Computed values

According to r2SCAN meta-GGA, tetragonal Ru4PtGa5 in P4/mmm, No. 123 has a principal EFG component V_zz at the Pt site of -12.3 ×10²¹ V/m² and a η of the EFG at Pt of 0.00.
At the HSE06 + SOC level, orthorhombic Ba2Ag2ZnO2Se2 in Cmce, No. 64 shows an intrinsic Seebeck coefficient at 900 K with DOS scattering of -1051 μV/K.
According to r2SCAN + SOC, YCo2In5 in Immm has an orbital magnetic moment of yttrium with spins along the a axis of -0.009 μB, a m_orb(Y) for M ∥ b of -0.012 μB and a m_orb(Co) for M ∥ b of 0.092 μB.
According to G0W0 from PBE, tetragonal Ru2Ge3 in P-4c2, No. 116 (on the r2SCAN structure) has a calculated band-gap energy of 0.58 eV. When Ru2Ge3 (P-4c2) is measured, the band gap is 0.34 eV (tetragonal (high-temperature), high-temperature phase, from resistivity, resistivity vs temperature).
According to GW (G0W0 from r2SCAN), orthorhombic Cu2MgO4 in Pbcm, No. 57 has a calculated band-gap energy of 1.51 eV.
According to r2SCAN with HSE06 band edges, Mg replacing Ga in trigonal ordered CuGa0.5Al0.5O2 in P-3m1, No. 164 (in the growth that favours it most) (remark: further charges may be stable) has a defect formation energy with E_F halfway between the VBM and CBM of -0.04 eV.
At the r2SCAN meta-GGA level, rhombohedral Na5Ce3S8 in R-3m, No. 166 shows a mean Bader charge on sodium atoms of 0.87 e, a mean Bader charge on cerium atoms of 1.96 e and a mean Bader charge on sulfur atoms of -1.28 e.
According to r2SCAN meta-GGA, orthorhombic Hf2Au2Al in Cmmm, No. 65 has a magnitude of the Au quadrupole coupling constant of 484 MHz and a highest ν_NQR(Au) of 245 MHz.
At the r2SCAN meta-GGA level, Sc2Mn3Ir in C2/m shows an elastic modulus c44 of 79.6 GPa, an elastic modulus c55 of 75.5 GPa, an elastic modulus c66 of 58.3 GPa, an elastic modulus c15 of -20.0 GPa, an elastic modulus c25 of 10.7 GPa and an elastic modulus c35 of -1.3 GPa.
At the r2SCAN+rVV10 and PBEsol+U level, monoclinic BaFe2Se3 in Pm, No. 6 shows a high-frequency dielectric constant of 10.3, an ε_ionic of 10.0, a refraction index of 3.21, a linear birefringence of 0.881, a sub-bandgap reflectance of 0.276 and an electronic polarizability α_e of 26.7 Å³ per formula unit.
At the r2SCAN meta-GGA level, tetragonal FeCo2Ir in P4/mmm, No. 123 shows a principal EFG component V_zz at the Ir site of 2.97 ×10²¹ V/m², a η of the EFG at Ir of 0.00, a magnitude of the Ir quadrupole coupling constant of 58.7 MHz and a highest ν_NQR(Ir) of 29.3 MHz.
According to r2SCAN+rVV10 with HSE06 band edges, Fm-3m PbSe(100) on I-42m Ag2BaGeS4(001) (remark: this method missed its lab check) has a CBO (PbSe relative to Ag2BaGeS4) of -0.94 eV.
At the r2SCAN + SOC level, monoclinic FeCo3Pt in P21/m, No. 11 shows a MAE density of 2.73 MJ/m³, an E_MCA of 0.26 meV per magnetic atom, an anisotropy field of 4.0 T, a hardness parameter κ of 1.08 and a BH_max limit of 587 kJ/m³.
At the r2SCAN+U+rVV10 level, monoclinic Co3TeO8 in C2/m, No. 12 shows a calculated minimum direct band gap of 1.07 eV and a calculated band gap in the presence of spin-orbit coupling of 1.03 eV.
According to r2SCAN + SOC, monoclinic La2MgMnO6 in C2/m, No. 12 has a m_orb(Mn) for M ∥ [0.17 1 0.05] of -0.014 μB and a m_orb(Mn) for M ∥ [0.87 −0.27 1] of -0.013 μB.
According to HSE06 hybrid DFT, tetragonal TlCu2F8 in I422, No. 97 has a maximum absolute local magnetic moment on Cu (atomic-sphere integration) of 0.81 μB.
At the r2SCAN + SOC level, free holes in monoclinic BiSb3Te6 in Cm, No. 8 (remark: The undoped crystal's own electrons and holes change the coefficient by 10 μV/K or more up to 10¹⁸ per cm³ at 300 K, up to 10¹⁹ at 600 K and up to 10²⁰ at 900 K, and the second set's often at heavier doping and lower temperature too. Those values hang on the gap, and on giving electrons and holes the same relaxation time. r2SCAN usually makes a gap too narrow. HSE06 gives these bands a gap of 0.12 eV) shows a highest power factor normalised by the relaxation time at 900 K of 55 ×10¹⁰ W/(m K² s).
At the r2SCAN meta-GGA level, tetragonal Ca2CuAu3Ga4 in P-4m2, No. 115 (remark: metallic, and in good metals electrons carry most of the heat) shows a Pugh ratio (K/G) of 4.41, a longitudinal sound velocity of 3.57 km/s, a shear wave velocity of 1.49 km/s, a mean acoustic wave velocity of 1.69 km/s, a Debye temperature θ_D of 186 K and a minimum lattice thermal conductivity κ_min of 0.50 W/m·K.
At the r2SCAN meta-GGA level, tetragonal Sr2IrPt3Ge4 in P-4m2, No. 115 shows a magnitude of the Ir quadrupole coupling constant of 102 MHz and a highest ν_NQR(Ir) of 51.0 MHz.
At the r2SCAN meta-GGA level, the Mössbauer hyperfine parameters of 197Au in hexagonal ScZrAu2Ga2 in P-6m2, No. 187 shows an Au quadrupole splitting of 2.70 mm/s, a principal EFG component V_zz at the Au site of 25.5 ×10²¹ V/m² and a η of the EFG at Au of 0.00.
At the r2SCAN meta-GGA level, monoclinic SbB3O6 in C2, No. 5 (at 300 K) shows a lattice thermal conductivity κ_L of 6.4 W/m·K, a lattice thermal conductivity κ_pure of isotopically pure material of 6.5 W/m·K, a phonon thermal conductivity for a grain size of 100 nm of 4.6 W/m·K, a lattice thermal diffusivity of 3.1 mm²/s and a heat-capacity-weighted relative anharmonic linewidth (% of phonon frequency) of 1.8.
According to r2SCAN meta-GGA, hexagonal La3AuAl3Ge2 in P-62m, No. 189 has a magnitude of the Au quadrupole coupling constant of 66.0 MHz and a highest ν_NQR(Au) of 33.0 MHz.
According to r2SCAN with HSE06 band edges, interstitial N in Zn2TaN3 in Cmc21 (in equilibrium with the phases into which the crystal would decompose) has a formation energy (charge +3, Fermi level at VBM) of 1.23 eV.
At the GW (G0W0 from r2SCAN) level, orthorhombic BaAg2SnS4 in I222, No. 23 shows a calculated minimum direct band gap of 2.43 eV, a calculated band gap in the presence of spin-orbit coupling of 1.73 eV and a calculated direct gap E_g,dir with spin-orbit coupling included of 2.43 eV. In the lab, BaAg2SnS4 (I222) shows a band gap of 1.88 eV (orthorhombic, single crystal).
According to r2SCAN meta-GGA, the Mössbauer hyperfine parameters of 193Ir in hexagonal IrZn in P-6m2, No. 187 has an Ir quadrupole splitting of 0.34 mm/s, a principal EFG component V_zz at the Ir site of 2.20 ×10²¹ V/m² and a η of the EFG at Ir of 0.00.
At the r2SCAN meta-GGA level, the Mössbauer hyperfine parameters of 193Ir in orthorhombic Nb3Mo2Ir in Cmmm, No. 65 shows an Ir quadrupole splitting of 3.71 mm/s, a principal EFG component V_zz at the Ir site of 24.0 ×10²¹ V/m² and a η of the EFG at Ir of 0.13.
According to r2SCAN + SOC, HfCo4As2 in P42/mnm has a MAE density of 0.77 MJ/m³ and an E_MCA of 0.11 meV per magnetic atom.
At the HSE06 hybrid DFT level, a vacancy of O next to a vacancy of Sn in alpha-SnO in P4/nmm shows a binding energy for Fermi energy at the conduction band edge (isolated defects minus complex) of 0.64 eV.
At the r2SCAN with HSE06 band edges level, Co replacing Cd in monoclinic Ca9CdO10 in C2/m, No. 12 (in the growth that favours it most) (remark: further charges may be stable) shows a formation energy (charge 0, Fermi level at VBM) of 0.89 eV.
According to r2SCAN with HSE06 band edges, S on F's site in ThNF in R-3m has an E_CBM - E(0/-1) of 3.24 eV.
According to r2SCAN meta-GGA, ZrAuGaAl in Pmmm has a magnitude of the Au quadrupole coupling constant of 265 MHz and a highest ν_NQR(Au) of 137 MHz.
At the HSE06 hybrid DFT level, a vacancy on the Al sublattice next to N replacing O in rhombohedral LaAlO3 shows an E(+2/+1) - E_VBM of 1.76 eV, an E_CBM - E(+2/+1) of 3.71 eV, an E(+1/-3) - E_VBM of 2.58 eV, an E_CBM - E(+1/-3) of 2.88 eV, an E(-3/-4) - E_VBM of 2.84 eV and an E_CBM - E(-3/-4) of 2.62 eV.